scalar-relativistic r²SCAN gives an isolated system of one neutral krypton atom and one neutral niobium atom (energetically lowest electronic state obtained) an E(HOMO) at a distance of 2.2 Å of -3.18 eV, an E(HOMO) at a distance of 2.4 Å of -3.19 eV, an E(HOMO) at a distance of 2.6 Å of -3.25 eV and an E(HOMO) at a distance of 2.8 Å of -3.33 eV.
scalar-relativistic r²SCAN gives an isolated pair of neutral As and Ir atoms (lowest electronic state found) an E(HOMO) at a distance of 0.8 Å of -4.68 eV, an E(HOMO) at a distance of 0.9 Å of -4.85 eV, an E(HOMO) at a distance of 1 Å of -4.72 eV, an E(HOMO) at a distance of 1.1 Å of -4.08 eV, an E(HOMO) at a distance of 1.2 Å of -4.44 eV and an E(HOMO) at a distance of 1.3 Å of -5.05 eV.
scalar-relativistic r²SCAN gives an isolated pair of neutral P and Cr atoms (lowest electronic state found) an E(HOMO) at a distance of 1.1 Å of -3.44 eV, an E(HOMO) at a distance of 1.2 Å of -3.86 eV, an E(HOMO) at a distance of 1.3 Å of -3.57 eV, an E(HOMO) at a distance of 1.4 Å of -4.28 eV, an E(HOMO) at a distance of 1.5 Å of -4.69 eV and an E(HOMO) at a distance of 1.6 Å of -4.86 eV.
scalar-relativistic r²SCAN gives an isolated system of one neutral potassium atom and one neutral tin atom (energetically lowest electronic state obtained) an E(HOMO) at a distance of 2 Å of -2.79 eV, an E(HOMO) at a distance of 2.2 Å of -3.08 eV, an E(HOMO) at a distance of 2.4 Å of -3.23 eV, an E(HOMO) at a distance of 2.6 Å of -3.39 eV and an E(HOMO) at a distance of 2.8 Å of -3.46 eV.
scalar-relativistic r²SCAN gives an isolated system of one neutral nitrogen atom and one neutral palladium atom (energetically lowest electronic state obtained) an E(HOMO) at a distance of 1.6 Å of -5.62 eV.
scalar-relativistic r²SCAN gives an isolated system of one neutral bromine atom and one neutral tin atom (energetically lowest electronic state obtained) an E(HOMO) at a distance of 0.3 Å of -3.52 eV, an E(HOMO) at a distance of 0.35 Å of -2.28 eV, an E(HOMO) at a distance of 0.4 Å of -2.13 eV, an E(HOMO) at a distance of 0.45 Å of -2.94 eV, an E(HOMO) at a distance of 0.5 Å of -2.48 eV and an E(HOMO) at a distance of 0.6 Å of -3.08 eV.
scalar-relativistic r²SCAN gives an isolated system of one neutral chlorine atom and one neutral gallium atom (energetically lowest electronic state obtained) an E(HOMO) at a distance of 1.1 Å of -4.40 eV, an E(HOMO) at a distance of 1.2 Å of -4.59 eV, an E(HOMO) at a distance of 1.3 Å of -4.79 eV, an E(HOMO) at a distance of 1.4 Å of -5.00 eV, an E(HOMO) at a distance of 1.5 Å of -5.22 eV and an E(HOMO) at a distance of 1.6 Å of -5.46 eV.
scalar-relativistic r²SCAN gives an isolated system of one neutral vanadium atom and one neutral ruthenium atom (energetically lowest electronic state obtained) an E(HOMO) at a distance of 0.6 Å of -3.17 eV, an E(HOMO) at a distance of 0.7 Å of -2.90 eV, an E(HOMO) at a distance of 0.8 Å of -2.92 eV, an E(HOMO) at a distance of 0.9 Å of -3.09 eV, an E(HOMO) at a distance of 1 Å of -3.24 eV and an E(HOMO) at a distance of 1.1 Å of -3.30 eV.
scalar-relativistic r²SCAN gives an isolated system of one neutral fluorine atom and one neutral iron atom (energetically lowest electronic state obtained) an E(HOMO) at a distance of 0.4 Å of -5.05 eV, an E(HOMO) at a distance of 0.45 Å of -4.90 eV, an E(HOMO) at a distance of 0.5 Å of -4.93 eV, an E(HOMO) at a distance of 0.6 Å of -4.89 eV, an E(HOMO) at a distance of 0.7 Å of -4.71 eV and an E(HOMO) at a distance of 0.8 Å of -4.42 eV.
scalar-relativistic r²SCAN predicts that an isolated system of one neutral indium atom and one neutral xenon atom (energetically lowest electronic state obtained) has an E(HOMO) at a distance of 0.35 Å of -1.41 eV, an E(HOMO) at a distance of 0.4 Å of -1.68 eV, an E(HOMO) at a distance of 0.45 Å of -3.50 eV, an E(HOMO) at a distance of 0.5 Å of -4.97 eV, an E(HOMO) at a distance of 0.6 Å of -5.30 eV and an E(HOMO) at a distance of 0.7 Å of -4.42 eV.
scalar-relativistic r²SCAN gives an isolated system of one neutral phosphorus atom and one neutral cobalt atom (energetically lowest electronic state obtained) an E(HOMO) at a distance of 1.1 Å of -4.51 eV, an E(HOMO) at a distance of 1.2 Å of -4.18 eV, an E(HOMO) at a distance of 1.3 Å of -4.69 eV, an E(HOMO) at a distance of 1.4 Å of -4.82 eV, an E(HOMO) at a distance of 1.5 Å of -4.67 eV and an E(HOMO) at a distance of 1.6 Å of -4.96 eV.
scalar-relativistic r²SCAN gives an isolated system of one neutral hydrogen atom and one neutral rhodium atom (energetically lowest electronic state obtained) an E(HOMO) at a distance of 1.2 Å of -5.16 eV and an E(HOMO) at a distance of 1.3 Å of -5.17 eV.
scalar-relativistic r²SCAN predicts that an isolated system of one neutral ruthenium atom and one neutral barium atom (energetically lowest electronic state obtained) has an E(HOMO) at a distance of 0.35 Å of -4.85 eV, an E(HOMO) at a distance of 0.4 Å of -4.77 eV, an E(HOMO) at a distance of 0.45 Å of -4.96 eV, an E(HOMO) at a distance of 0.5 Å of -3.26 eV, an E(HOMO) at a distance of 0.6 Å of -5.22 eV and an E(HOMO) at a distance of 0.7 Å of -3.33 eV.
scalar-relativistic r²SCAN gives an isolated system of one neutral lithium atom and one neutral iron atom (energetically lowest electronic state obtained) an E(HOMO) at a distance of 0.3 Å of -5.35 eV, an E(HOMO) at a distance of 0.35 Å of -5.13 eV, an E(HOMO) at a distance of 0.4 Å of -4.61 eV, an E(HOMO) at a distance of 0.45 Å of -4.18 eV, an E(HOMO) at a distance of 0.5 Å of -3.86 eV and an E(HOMO) at a distance of 0.6 Å of -3.53 eV.
scalar-relativistic r²SCAN gives an isolated pair of neutral Ru and Cd atoms (lowest electronic state found) an E(HOMO) at a distance of 1.4 Å of -4.20 eV, an E(HOMO) at a distance of 1.5 Å of -4.35 eV, an E(HOMO) at a distance of 1.6 Å of -4.40 eV, an E(HOMO) at a distance of 1.8 Å of -3.92 eV, an E(HOMO) at a distance of 2 Å of -3.50 eV and an E(HOMO) at a distance of 2.2 Å of -4.10 eV.
scalar-relativistic r²SCAN predicts that an isolated system of one neutral sulfur atom and one neutral bromine atom (energetically lowest electronic state obtained) has an E(HOMO) at a distance of 1.1 Å of -3.17 eV, an E(HOMO) at a distance of 1.2 Å of -3.38 eV, an E(HOMO) at a distance of 1.3 Å of -3.64 eV, an E(HOMO) at a distance of 1.4 Å of -3.94 eV, an E(HOMO) at a distance of 1.5 Å of -4.24 eV and an E(HOMO) at a distance of 1.6 Å of -4.55 eV.
scalar-relativistic r²SCAN predicts that an isolated system of one neutral copper atom and one neutral niobium atom (energetically lowest electronic state obtained) has an E(HOMO) at a distance of 1.3 Å of -4.11 eV, an E(HOMO) at a distance of 1.4 Å of -4.02 eV, an E(HOMO) at a distance of 1.5 Å of -3.85 eV, an E(HOMO) at a distance of 1.6 Å of -3.67 eV, an E(HOMO) at a distance of 1.8 Å of -3.94 eV and an E(HOMO) at a distance of 2 Å of -3.99 eV.
scalar-relativistic r²SCAN predicts that an isolated system of one neutral chlorine atom and one neutral vanadium atom (energetically lowest electronic state obtained) has an E(HOMO) at a distance of 0.2 Å of -5.74 eV, an E(HOMO) at a distance of 0.25 Å of -4.89 eV, an E(HOMO) at a distance of 0.3 Å of -4.53 eV, an E(HOMO) at a distance of 0.35 Å of -4.50 eV, an E(HOMO) at a distance of 0.4 Å of -4.57 eV and an E(HOMO) at a distance of 0.45 Å of -4.94 eV.
scalar-relativistic r²SCAN gives an isolated system of one neutral tin atom and one neutral xenon atom (energetically lowest electronic state obtained) an E(HOMO) at a distance of 1.4 Å of -3.59 eV, an E(HOMO) at a distance of 1.5 Å of -3.63 eV, an E(HOMO) at a distance of 1.6 Å of -3.66 eV, an E(HOMO) at a distance of 1.8 Å of -3.69 eV, an E(HOMO) at a distance of 2 Å of -3.74 eV and an E(HOMO) at a distance of 2.2 Å of -3.80 eV.
scalar-relativistic r²SCAN gives an isolated system of one neutral sodium atom and one neutral cadmium atom (energetically lowest electronic state obtained) an E(HOMO) at a distance of 1.1 Å of -3.51 eV, an E(HOMO) at a distance of 1.2 Å of -3.17 eV, an E(HOMO) at a distance of 1.3 Å of -2.95 eV, an E(HOMO) at a distance of 1.4 Å of -2.81 eV, an E(HOMO) at a distance of 1.5 Å of -2.69 eV and an E(HOMO) at a distance of 1.6 Å of -2.90 eV.
scalar-relativistic r²SCAN gives an isolated system of one neutral iron atom and one neutral platinum atom (energetically lowest electronic state obtained) an E(HOMO) at a distance of 1.3 Å of -3.74 eV, an E(HOMO) at a distance of 1.4 Å of -4.34 eV, an E(HOMO) at a distance of 1.5 Å of -4.38 eV, an E(HOMO) at a distance of 1.6 Å of -4.17 eV, an E(HOMO) at a distance of 1.8 Å of -3.74 eV and an E(HOMO) at a distance of 2 Å of -3.82 eV.
scalar-relativistic r²SCAN gives an isolated pair of neutral As and I atoms (lowest electronic state found) an E(HOMO) at a distance of 0.3 Å of -2.97 eV, an E(HOMO) at a distance of 0.35 Å of -1.97 eV, an E(HOMO) at a distance of 0.4 Å of -1.38 eV, an E(HOMO) at a distance of 0.45 Å of -3.16 eV, an E(HOMO) at a distance of 0.5 Å of -2.43 eV and an E(HOMO) at a distance of 0.6 Å of -3.22 eV.
scalar-relativistic r²SCAN gives an isolated system of one neutral cobalt atom and one neutral thallium atom (energetically lowest electronic state obtained) an E(HOMO) at a distance of 0.35 Å of -2.64 eV, an E(HOMO) at a distance of 0.4 Å of -2.77 eV, an E(HOMO) at a distance of 0.45 Å of -3.52 eV, an E(HOMO) at a distance of 0.5 Å of -4.83 eV, an E(HOMO) at a distance of 0.6 Å of -4.98 eV and an E(HOMO) at a distance of 0.7 Å of -4.66 eV.
scalar-relativistic r²SCAN predicts that an isolated system of one neutral nitrogen atom and one neutral barium atom (energetically lowest electronic state obtained) has an E(HOMO) at a distance of 1.8 Å of -3.98 eV.